MACE-MPA-0 (machine-learned potential) run on Ca3HfTi2O9 (space group P-3m1) (remark: without LO-TO splitting) finished: highest zone-center phonon frequency = 886 cm-1